* tetragonal Pb3Se5Sn3Te (space group #99): PET-OMAD-S (machine-learned potential) formation energy per atom -0.4 eV/atom
* trigonal HfSe10Sn2Zr2 (space group #156): rev-vdW-DF2 formation energy per atom -0.9 eV/atom
* orthorhombic CSiSnV (space group #25): DFT (PBEsol) formation energy per atom 0.8 eV/atom
* trigonal C4SiTi2W (space group #156): MACE-MPA-0 (machine-learned potential) formation energy per atom 0.0 eV/atom
* tetragonal C4HfPV4 (space group #139): r2SCAN meta-GGA formation energy per atom -0.3 eV/atom
* tetragonal CrFe2Ni9 (space group #123): r2SCAN meta-GGA (remark: doubtful) formation energy per atom -0.1 eV/atom
* Ag3AsS4 (space group Pmn21): r2SCAN meta-GGA formation energy per atom -0.2 eV/atom
* trigonal HfPtS3Te (space group #156): LAK (remark: doubtful: it includes the strain energy of another functional's geometry) formation energy per atom -1.1 eV/atom